First-principles data

When a surface Pd atom (bonded to 9 Pd, and to Si and Cl of the adsorbate; 0.2 Å above the adsorbate-free surface's top heavy atom) beside reacted Si2Cl6 (split into Cl3Si (on Pd), 2 × Cl (on Pd) and ClSi (on Pd)) on bare Pd(111) slab (surface concentration Γ = 0.95 nm⁻²) is calculated with r²SCAN on r²SCAN+rVV10 geometries (remark: other products may be lower), the Bader charge of Pd (ground state) is -0.17 e and the Bader charge of Pd (with the core hole, counting its charge) is 0.10 e.
We ran r2SCAN on Pd_Ta in TiTaN₂ in I4₁/amd, #141 (chemically ordered alloy) and found that its Bader charge of Pd is 0.16 e, its magnetic moment of Pd is 0 μB, its relaxation volume is 4.9 Å³ and its shortest Pd-N distance is 2.00 Å.
When Pd_Si in WSi₂ (tungsten disilicide) in I4/mmm, #139 is calculated with r2SCAN, the Bader charge of Pd is -0.79 e, the magnetic moment of Pd is 0 μB, the relaxation volume is 5.4 Å³, the shortest Pd-Si distance is 2.51 Å and the shortest Pd-W distance is 2.70 Å.
We ran r2SCAN on vacancy-mediated palladium diffusion in Mo₂C (dimolybdenum carbide) in Pbcn, #60 (substituting for Mo, with an Mo vacancy partner, cell setting a < c < b) and found that its Bader charge of Pd (in the lowest state) is -0.07 e, its magnetic moment of Pd (in the lowest state) is 0 μB, its relaxation volume (in the lowest state) is -4.3 Å³ and its shortest Pd-C distance (in the lowest state) is 2.09 Å.
We ran r2SCAN on Pd_Nb in NbSi₂ (niobium disilicide) in P6₂22, #180 and found that its Bader charge of Pd is -0.52 e, its magnetic moment of Pd is 0 μB, its relaxation volume is -1.7 Å³, its shortest Pd-Si distance is 2.62 Å and its shortest Pd-Nb distance is 3.24 Å.